Simulation summary

the thermal Rh ALD recipe on Rh(111) with Rh(HFAC)(CO)₂ dosed first and CH₃CH₂OH second (doses: 10 Pa for 2 s then 100 Pa for 10 s, with 5 s purges, hfac: hexafluoroacetylacetonate) was studied in a mean-field microkinetic model on r2SCAN+rVV10//rev-vdW-DF2 (worse than guessing on published processes) (remark: this model missed its lab check; the model has no sink for the precursor's carbon, so any that stays limits growth; the slab's lower magnetic state isn't used; no growth of Rh, with solid C favoured; that may be false, as this functional puts deposition too far uphill), where its net Rh gain per ALD cycle at a substrate temperature of 100 °C equals 0.00 atoms/nm² and its net Rh gain per ALD cycle at a substrate temperature of 200 °C equals 0.00 atoms/nm².